MgZrO3 (magnesium zirconate) in R-3, hole-type charge carriers; HSE06+SOC; Seebeck coefficient at 600 K (doping 1e+18 per cm³): 869 μV/K; Seebeck coefficient at 600 K (doping 1e+19 per cm³): 670 μV/K; Seebeck coefficient at 600 K (doping 1e+20 per cm³): 472 μV/K; Seebeck coefficient at 600 K (doping 1e+21 per cm³): 273 μV/K
Ba2TaO3N in Cmcm, holes; r2SCAN+SOC; Seebeck coefficient at 600 K (doping 1e+18 per cm³): 590 μV/K; Seebeck coefficient at 600 K (doping 1e+19 per cm³): 392 μV/K; Seebeck coefficient at 600 K (doping 1e+20 per cm³): 195 μV/K; Seebeck coefficient at 600 K (doping 1e+21 per cm³): 41 μV/K
Ge7Si25 in P1, electrons in the conduction band; r2SCAN+SOC (remark: The undoped crystal's own electrons and holes change the coefficient by 10 μV/K or more up to 10¹⁸ per cm³ at 600 K and up to 10¹⁹ at 900 K, and the second set's often at heavier doping and lower temperature too. Those values hang on the gap, and on giving electrons and holes the same relaxation time. r2SCAN usually makes a gap too narrow. HSE06 gives these bands a gap of 1.03 eV); Seebeck coefficient at 600 K (doping 1e+18 per cm³): -586 μV/K; Seebeck coefficient at 600 K (doping 1e+19 per cm³): -400 μV/K; Seebeck coefficient at 600 K (doping 1e+20 per cm³): -208 μV/K; Seebeck coefficient at 600 K (doping 1e+21 per cm³): -65 μV/K
Bi3TaO7 in P-1, hole-type charge carriers; r2SCAN+SOC; Seebeck coefficient at 600 K (doping 1e+18 per cm³): 689 μV/K; Seebeck coefficient at 600 K (doping 1e+19 per cm³): 492 μV/K; Seebeck coefficient at 600 K (doping 1e+20 per cm³): 298 μV/K; Seebeck coefficient at 600 K (doping 1e+21 per cm³): 119 μV/K
WO(P2O7) in C2/m, electrons; HSE06+SOC; Seebeck coefficient at 600 K (doping 1e+18 per cm³): -736 μV/K; Seebeck coefficient at 600 K (doping 1e+19 per cm³): -538 μV/K; Seebeck coefficient at 600 K (doping 1e+20 per cm³): -341 μV/K; Seebeck coefficient at 600 K (doping 1e+21 per cm³): -149 μV/K
Ag2HgGeTe4 in I-4, electrons in the conduction band; HSE06+SOC; Seebeck coefficient at 600 K (doping 1e+18 per cm³): -223 μV/K; Seebeck coefficient at 600 K (doping 1e+19 per cm³): -116 μV/K; Seebeck coefficient at 600 K (doping 1e+20 per cm³): -100 μV/K
NaCa4(BO3)3 in Ama2, hole-type charge carriers; r2SCAN+SOC (remark: The holes are so heavy that they may hop rather than move in bands, which the calculation assumes); Seebeck coefficient at 600 K (doping 1e+18 per cm³): 768 μV/K; Seebeck coefficient at 600 K (doping 1e+19 per cm³): 569 μV/K; Seebeck coefficient at 600 K (doping 1e+20 per cm³): 370 μV/K; Seebeck coefficient at 600 K (doping 1e+21 per cm³): 166 μV/K
PtBe5 in F-43m, holes; r2SCAN+SOC (remark: The undoped crystal's own electrons and holes change the coefficient by 10 μV/K or more up to 10¹⁹ per cm³ at 300 K, up to 10²⁰ at 600 K and up to 10²⁰ at 900 K, and the second set's often at heavier doping and lower temperature too. Those values hang on the gap, and on giving electrons and holes the same relaxation time. HSE06 gives these bands a gap of 0.31 eV); Seebeck coefficient at 600 K (doping 1e+18 per cm³): 97 μV/K; Seebeck coefficient at 600 K (doping 1e+19 per cm³): 112 μV/K; Seebeck coefficient at 600 K (doping 1e+20 per cm³): 167 μV/K; Seebeck coefficient at 600 K (doping 1e+21 per cm³): 68 μV/K
Ba2DySbO6 in Fm-3m, electrons in the conduction band; HSE06; Seebeck coefficient at 600 K (doping 1e+18 per cm³): -458 μV/K; Seebeck coefficient at 600 K (doping 1e+19 per cm³): -265 μV/K; Seebeck coefficient at 600 K (doping 1e+20 per cm³): -106 μV/K
Ruddlesden–Popper NaPrTiO4, hole-type charge carriers; HSE06; Seebeck coefficient at 600 K (doping 1e+18 per cm³): 833 μV/K; Seebeck coefficient at 600 K (doping 1e+19 per cm³): 634 μV/K; Seebeck coefficient at 600 K (doping 1e+20 per cm³): 437 μV/K; Seebeck coefficient at 600 K (doping 1e+21 per cm³): 245 μV/K
TeSe2 in P21, electrons in the conduction band; HSE06+SOC; Seebeck coefficient at 600 K (doping 1e+18 per cm³): -618 μV/K; Seebeck coefficient at 600 K (doping 1e+19 per cm³): -421 μV/K; Seebeck coefficient at 600 K (doping 1e+20 per cm³): -235 μV/K; Seebeck coefficient at 600 K (doping 1e+21 per cm³): -85 μV/K
ScSe2 in C2/m, hole-type charge carriers; r2SCAN+SOC (remark: The undoped crystal's own electrons and holes change the coefficient by 10 μV/K or more up to 10¹⁹ per cm³ at 600 K and up to 10¹⁹ at 900 K, and the second set's often at heavier doping and lower temperature too. Those values hang on the gap, and on giving electrons and holes the same relaxation time. r2SCAN usually makes a gap too narrow. HSE06 gives these bands a gap of 0.87 eV); Seebeck coefficient at 600 K (doping 1e+18 per cm³): 179 μV/K; Seebeck coefficient at 600 K (doping 1e+19 per cm³): 329 μV/K; Seebeck coefficient at 600 K (doping 1e+20 per cm³): 168 μV/K; Seebeck coefficient at 600 K (doping 1e+21 per cm³): 77 μV/K
ordered Mg0.5Zn0.5Te in R3m, hole-type charge carriers; r2SCAN+SOC; Seebeck coefficient at 600 K (doping 1e+18 per cm³): 589 μV/K; Seebeck coefficient at 600 K (doping 1e+19 per cm³): 393 μV/K; Seebeck coefficient at 600 K (doping 1e+20 per cm³): 210 μV/K; Seebeck coefficient at 600 K (doping 1e+21 per cm³): 71 μV/K
Y2GeO4(CO3) in P-1, hole-type charge carriers; r2SCAN+SOC (remark: The holes are so heavy that they may hop rather than move in bands, which the calculation assumes); Seebeck coefficient at 600 K (doping 1e+18 per cm³): 778 μV/K; Seebeck coefficient at 600 K (doping 1e+19 per cm³): 580 μV/K; Seebeck coefficient at 600 K (doping 1e+20 per cm³): 381 μV/K; Seebeck coefficient at 600 K (doping 1e+21 per cm³): 176 μV/K
CdBeSe2 in Pna21, hole-type charge carriers; HSE06+SOC; Seebeck coefficient at 600 K (doping 1e+18 per cm³): 586 μV/K; Seebeck coefficient at 600 K (doping 1e+19 per cm³): 390 μV/K; Seebeck coefficient at 600 K (doping 1e+20 per cm³): 209 μV/K; Seebeck coefficient at 600 K (doping 1e+21 per cm³): 71 μV/K
Ba2SrAl2As4 in C2/m, hole-type charge carriers; r2SCAN+SOC (remark: The undoped crystal's own electrons and holes change the coefficient by 10 μV/K or more up to 10¹⁸ per cm³ at 600 K and up to 10¹⁹ at 900 K, and the second set's often at heavier doping and lower temperature too. Those values, of which some even have their sign reversed, hang on the gap, and on giving electrons and holes the same relaxation time. r2SCAN usually makes a gap too narrow. HSE06 gives these bands a gap of 0.76 eV); Seebeck coefficient at 600 K (doping 1e+18 per cm³): 402 μV/K; Seebeck coefficient at 600 K (doping 1e+19 per cm³): 422 μV/K; Seebeck coefficient at 600 K (doping 1e+20 per cm³): 234 μV/K; Seebeck coefficient at 600 K (doping 1e+21 per cm³): 76 μV/K
ordered Mg0.5Cd0.5Se0.5S0.5 in P3m1, hole-type charge carriers; HSE06+SOC; Seebeck coefficient at 600 K (doping 1e+18 per cm³): 579 μV/K; Seebeck coefficient at 600 K (doping 1e+19 per cm³): 382 μV/K; Seebeck coefficient at 600 K (doping 1e+20 per cm³): 198 μV/K; Seebeck coefficient at 600 K (doping 1e+21 per cm³): 83 μV/K
NaTbS2 in R-3m, electrons; r2SCAN+SOC; Seebeck coefficient at 600 K (doping 1e+18 per cm³): -625 μV/K; Seebeck coefficient at 600 K (doping 1e+19 per cm³): -427 μV/K; Seebeck coefficient at 600 K (doping 1e+20 per cm³): -235 μV/K; Seebeck coefficient at 600 K (doping 1e+21 per cm³): -83 μV/K
BiS2 (bismuth disulfide) in C2/m, electrons in the conduction band; r2SCAN+SOC (remark: The undoped crystal's own electrons and holes change the coefficient by 10 μV/K or more up to 10¹⁸ per cm³ at 900 K, and the second set's often at heavier doping and lower temperature too. Those values hang on the gap, and on giving electrons and holes the same relaxation time. r2SCAN usually makes a gap too narrow. HSE06 gives these bands a gap of 1.47 eV); Seebeck coefficient at 600 K (doping 1e+18 per cm³): -603 μV/K; Seebeck coefficient at 600 K (doping 1e+19 per cm³): -405 μV/K; Seebeck coefficient at 600 K (doping 1e+20 per cm³): -213 μV/K; Seebeck coefficient at 600 K (doping 1e+21 per cm³): -58 μV/K
CdGaSbS in R3m, holes; HSE06+SOC; Seebeck coefficient at 600 K (doping 1e+18 per cm³): 443 μV/K; Seebeck coefficient at 600 K (doping 1e+19 per cm³): 254 μV/K; Seebeck coefficient at 600 K (doping 1e+20 per cm³): 106 μV/K
Pt3In7 in Im-3m, electrons; HSE06+SOC; Seebeck coefficient at 600 K (doping 1e+18 per cm³): -3 μV/K; Seebeck coefficient at 600 K (doping 1e+19 per cm³): -3 μV/K; Seebeck coefficient at 600 K (doping 1e+20 per cm³): -2 μV/K; Seebeck coefficient at 600 K (doping 1e+21 per cm³): 0 μV/K
Na2HPO4 (disodium hydrogen phosphate) in P21/c, hole-type charge carriers; HSE06+SOC (remark: The holes are so heavy that they may hop rather than move in bands, which the calculation assumes); Seebeck coefficient at 600 K (doping 1e+18 per cm³): 842 μV/K; Seebeck coefficient at 600 K (doping 1e+19 per cm³): 643 μV/K; Seebeck coefficient at 600 K (doping 1e+20 per cm³): 444 μV/K; Seebeck coefficient at 600 K (doping 1e+21 per cm³): 244 μV/K
ordered Hf0.875Zr0.125O2 in P1, electrons in the conduction band; r2SCAN+SOC; Seebeck coefficient at 600 K (doping 1e+18 per cm³): -754 μV/K; Seebeck coefficient at 600 K (doping 1e+19 per cm³): -556 μV/K; Seebeck coefficient at 600 K (doping 1e+20 per cm³): -359 μV/K; Seebeck coefficient at 600 K (doping 1e+21 per cm³): -169 μV/K
ordered In0.5Ga0.5F3 in R-3, electrons in the conduction band; HSE06+SOC; Seebeck coefficient at 600 K (doping 1e+18 per cm³): -496 μV/K; Seebeck coefficient at 600 K (doping 1e+19 per cm³): -300 μV/K; Seebeck coefficient at 600 K (doping 1e+20 per cm³): -126 μV/K